Simulation summary

Within r²SCAN, BaTl4 in C2/m is found to have an imaginary dielectric function ε2 (interband only) at 3 eV of 11 and an imaginary dielectric function ε2 (interband only) at 5 eV of 3.3.